DFT results

r2SCAN+rVV10 gives NbOsTe₄ (space group Pmn2₁, #31) a N_5d(EF) of Os in states/(eV·Os atom) of 0.65, a N_4d(EF) of Nb in states/(eV·Nb atom) of 0.40, a N_5s(EF) of Te in states/(eV·Te atom) of 0.010 and a N_5p(EF) of Te in states/(eV·Te atom) of 0.28.
r²SCAN predicts that BaGa₂TiO₆ (space group C2/c, #15) has a cell volume per atom of 15.6 A^3/atom.
r²SCAN predicts that La₂RhPd₃Ga₄ (space group P-4m2, #115) has a distance between the nearest palladium and gallium atoms of 2.51 angstrom, a distance between the nearest rhodium and gallium atoms of 2.51 angstrom and a distance between the nearest lanthanum and palladium atoms of 3.30 angstrom.
r²SCAN gives WMnCo (space group Imma, #74) a ⟨V_Bader⟩(W) of 15.6 Å3, a ⟨V_Bader⟩(Mn) of 10.3 Å3 and a ⟨V_Bader⟩(Co) of 11.4 Å3.
r2SCAN+rVV10 gives C₂H₄N₃O₄PZn (space group Pca2₁, #29) a ratio of bulk modulus to shear modulus of 2.79, a longitudinal wave velocity of 4.59 km/s, a shear sound velocity of 2.26 km/s, an average sound velocity of 2.54 km/s, a Debye characteristic temperature of 346 K and a minimum phonon thermal conductivity of 1.1 W/(m·K).
r2SCAN+rVV10 predicts that SrYAuTe₃ (space group P2₁/m, #11) has an E_above_hull of 13 meV atom⁻¹, an E_coh of 4.32 eV/atom, a crystal density of 6.79 g/cc and an energy of formation including the spin-orbit interaction of -1.373 eV/atom.
r²SCAN gives Y₂Al₃Ge₂ (space group C2/m, #12) a stiffness matrix element C11 of 179 GPa, a stiffness matrix element C12 of 50.6 GPa, a stiffness matrix element C13 of 29.8 GPa, a stiffness matrix element C22 of 155 GPa, a stiffness matrix element C23 of 60.7 GPa and a stiffness matrix element C33 of 150 GPa.
r²SCAN gives Mg₇Zr₂ (space group P-31m, #162) a Re εr at 633 nm wavelength of -13 and an imaginary permittivity ε″ at 633 nm of 29.
r²SCAN predicts that Zn₅Al₂ (space group P4/mbm, #127) has an average Zn Bader charge of -0.37 e and an average Al Bader charge of 0.91 e.
r²SCAN predicts that CuGe2SiAs4 (space group Fmm2) has a zz component of the Cu electric-field-gradient tensor in its principal axis system of -1.86 ×10²¹ V/m², a (Vxx − Vyy)/Vzz at the Cu site of 0.39, a size of the Cu NMR quadrupolar coupling CQ of 9.92 MHz, a highest Cu NQR frequency of 5.08 MHz, a zz component of the Ge electric-field-gradient tensor in its principal axis system of -2.23 ×10²¹ V/m² and a (Vxx − Vyy)/Vzz at the Ge site of 0.20.
r²SCAN predicts that LaSi₂ (space group C2/m, #12) has an average La Bader charge of 1.32 e and an average Si Bader charge of -0.66 e.
r²SCAN predicts that Mg₄ZnGa₃ (space group P4/mmm, #123) has a reflectance dip wavelength of 510 nm and a R at the reflectance dip of 48 %.